DFT results

- α-cristobalite SiO2(101) with 4.9 single Si-OH groups per nm², reaction O-H* + CoCp(CO)2 → O-Co(CO)2* + CpH (first ligand exchange), 1.63 nm² cell: rev-vdW-DF2//r2SCAN+rVV10 (remark: r2SCAN+rVV10 missed its lab check on barriers; a spin crossing wasn't calculated) activation energy with respect to the adsorbed reactant 1.79 eV, ETS relative to separated reactants 1.10 eV, Eb,rev referenced to the adsorbed products 0.64 eV, overall reaction barrier, maximum energy rise from any state to a subsequent state, including product desorption 2.70 eV
- (OH + H)/Ge(100)-(2×1) (one pair on each dimer, every OH on the same side of the row), etch step (*Ge)2(*GeH)Ge(OH) + HCl(g) → (*Ge)2GeCl(OH) + *GeH2 (HCl breaking the Ge-Ge dimer bond), at the Ge that starts bonded to O at 1.80, Ge at 2.44, Ge at 2.45 and Ge at 2.51 Å, whose 2.51 Å bond breaks, 1.28 nm² cell: rev-vdW-DF2//r2SCAN+rVV10 (remark: r2SCAN+rVV10 missed its lab check on barriers; a higher saddle may lie on the way; a lower path may exist; a proton is already shared or passed in the adsorbed state) reaction barrier measured from the adsorbed initial state 1.56 eV